DFT results

With DFT (LDA), we obtain for Rb5AgTe3 (rubidium silver telluride) (P-62m) a calculated band-gap energy of 1.0 eV.
With DFT-PBEsol, we obtain for ordered TiSi0.75Ge0.25 (Fmmm) (ε_[001] = -1.2%, uniaxial) a calculated band-gap energy of 0.0 eV.
With DFT (LDA), we obtain for WGe (tungsten germanide) (Pmma) a calculated band-gap energy of 0.0 eV.
Calculations on Bi4Sb2Te5Se (P3m1) (under biaxial strain of +3% in the (0001) plane, other dimensions fixed) with DFT (LDA) (remark: doubtful: so small a gap may close between the k-points) yield a calculated band-gap energy of 0.1 eV.
With B3LYP, we obtain for Tl3AsS3 (R3m) (+2.25% shear deformation between [0001] and [11-20]) a calculated band-gap energy of 1.9 eV.
With DFT-PBE, we obtain for Sc3V3Tl2C2 (P-4m2) (+1% biaxial strain in the (110) plane, other dimensions held) a calculated band-gap energy of 0.0 eV.
With DFT-PBE, we obtain for the Lu-Ni-Ga compound Lu3NiGa5 (P-62m) (ε_[0001] = -0.5%, uniaxial) a calculated band-gap energy of 0.0 eV.
With DFT-PBEsol, we obtain for FeB-type manganese monoboride (Pnma) (P = 4.5 GPa) a calculated band-gap energy of 0.0 eV. Experiment gives MnB (Pnma) at ambient pressure a band gap of 0 eV (a metal, no gap).
With HSE06@PBE, we obtain for InGaAlN3 (indium gallium aluminum nitride) (Cm) ((010) in-plane biaxial strain of +2.4%) a calculated band-gap energy of 1.9 eV.
Calculations on NbWMoC3 (niobium tungsten molybdenum carbide) (P3m1) with DFT-PBE yield a calculated band-gap energy of 0.0 eV.
Calculations on the Ta-Mo compound TaMo (Cmmm) with RPBE yield a calculated band-gap energy of 0.0 eV.
Calculations on Cd4ZnS3Se2 (R3m) ((0001) in-plane biaxial strain of +2.4%) with mBJ yield a calculated band-gap energy of 2.1 eV.
With HSE03, we obtain for Pb4SnS4Te (R3m) (ε_[010] = +1.5%, uniaxial) a calculated band-gap energy of 0.4 eV.
Calculations on ordered Hf0.75Zr0.25O2 (Pmm2) with revPBE yield a calculated band-gap energy of 4.4 eV.
Calculations on BaSrZr2O6 (barium strontium zirconium oxide) (Amm2) (+1% strain along the [001] axis, no transverse cell relaxation) with HSE06@PBE yield a calculated band-gap energy of 5.1 eV.
Calculations on La2YLuO6 (lanthanum yttrium lutetium oxide) (Pm) ((100) in-plane biaxial strain of -1.6%) with DFT-HSE06 yield a calculated band-gap energy of 5.6 eV.